A surface Y atom (bonded to 5 O, and to O of the adsorbate; 1.5 Å below the adsorbate-free surface's top heavy atom; one of 2 alike) beside reacted acetic acid (split into C2H3O2 (on Y) and H (on O)) on bixbyite (Ia-3) Y2O3 with a hydroxylated (111) face carrying bridging OH at an areal density of 3.1 nm⁻² (adsorbed at a surface density of 0.52 × 10¹⁴ per cm²) was studied in r2SCAN ΔSCF on r2SCAN+rVV10 geometries (remark: its lab check passed, but had no case like this; its calibration, in a metal, may not carry over; other products may be lower; less sure for a transition metal in a compound), where its E_B(Y 3d5/2) (adsorbate-free surface E_vac = 0, calibrated to one experimental line) equals 160.49 eV.